We ran r2SCAN meta-GGA on Pt<sub>2</sub>Sb (space group Cmc2<sub>1</sub>) and found that its stiffness coefficient c<sub>44</sub> is 42.7 GPa, its stiffness coefficient c<sub>55</sub> is 50.0 GPa and its stiffness coefficient c<sub>66</sub> is 93.4 GPa.
When AuSi (space group Cmcm) is calculated with r2SCAN meta-GGA, the ε<sub>2</sub>^inter(3 eV) is 18 and the ε<sub>2</sub>^inter(5 eV) is 7.4.
We ran r2SCAN meta-GGA on Y3Cu4In7 (space group C2/m) and found that its reflectance trough wavelength is 480 nm and its reflectivity at the dip wavelength is 51 %.
We ran r2SCAN meta-GGA on Fe2Al (space group C2/m) and found that its Al-site V<sub>zz</sub> is -1.24 ×10²¹ V/m², its electric field gradient asymmetry η at the aluminum nucleus is 0.02, its magnitude of the Al quadrupole coupling constant is 4.40 MHz and its highest Al NQR frequency is 1.32 MHz.